Simulation summary

With Meep, on r2SCAN with the gap of HSE06, we obtain for CdIn7Ga2ON9 (space group P1) a wire-grid polarisation extinction ratio for 193 nm light of 47.8 dB.
With Meep, on r2SCAN+rVV10 with the gap of HSE06, we obtain for Hg3As4O8 (space group P21/c) a wire-grid polarisation extinction ratio for 193 nm light of 42.8 dB.
Calculations on CaDyTiNbO4N2 (space group Pc) with Meep, on r2SCAN with the gap of HSE06 yield a wire-grid polarisation extinction ratio for 193 nm light of 39.8 dB and a wire-grid polarizer transmittance at 193 nm of 27 %.
Calculations on Y2Ag6O2Br7Cl (space group P4mm) with Meep, on r2SCAN with the gap of HSE06 yield a wire-grid polarisation extinction ratio for 193 nm light of 47.1 dB and a wire-grid polarizer transmittance at 193 nm of 28 %.
Calculations on Mg3Se4 (space group P-421m) with Meep, on r2SCAN+rVV10 with the gap of HSE06 yield a wire-grid polarisation extinction ratio for 193 nm light of 31.4 dB and a wire-grid polarizer transmittance at 193 nm of 26 %.
Calculations on SrZn2N2 (space group P-3m1) (gap: HSE06, wavelength: 193, period: 100, width: 30, height: 150) with Meep, on r2SCAN with the gap of HSE06 yield a wire-grid polarisation extinction ratio for 193 nm light of 31.9 dB and a wire-grid polarizer transmittance at 193 nm of 28 %.
With Meep, on r2SCAN with the gap of HSE06, we obtain for Ba3Ca2Ge2N6 (space group C2/m) a wire-grid polarisation extinction ratio for 193 nm light of 44.0 dB and a wire-grid polarizer transmittance at 193 nm of 27 %.
Calculations on MgAu2O4 (space group I41) (gap: own, wavelength: 193, period: 100, width: 30, height: 150) with Meep, on r2SCAN yield a wire-grid polarisation extinction ratio for 193 nm light of 23.2 dB and a wire-grid polarizer transmittance at 193 nm of 27 %.
With Meep, on r2SCAN, we obtain for CaAl2C2 (space group P-3m1) (gap: own, wavelength: 193, period: 100, width: 30, height: 150) a wire-grid polarisation extinction ratio for 193 nm light of 31.3 dB and a wire-grid polarizer transmittance at 193 nm of 25 %.
With Meep, on r2SCAN+U with the gap of HSE06, we obtain for MgW4O12 (space group P1) a wire-grid polarisation extinction ratio for 193 nm light of 14.2 dB and a wire-grid polarizer transmittance at 193 nm of 25 %.
With Meep, on r2SCAN with the gap of HSE06, we obtain for Y2Ag7O2IBr7Cl (space group I4mm) a wire-grid polarisation extinction ratio for 193 nm light of 35.9 dB and a wire-grid polarizer transmittance at 193 nm of 29 %.
With Meep, on r2SCAN with the gap of HSE06, we obtain for Co2Fe4TeSe5 (space group Pm) (gap: HSE06, wavelength: 193, period: 100, width: 30, height: 150) a wire-grid polarisation extinction ratio for 193 nm light of 42.8 dB and a wire-grid polarizer transmittance at 193 nm of 29 %.